Pt6Si2Ge (space group P-6) by DFT (LDA) (remark: doubtful: it includes the strain energy of another functional's geometry) => energy of mixing ΔE_mix (reference states: Pt2Si and Pt2Ge, both in space group P-62m) -8.299 meV per atom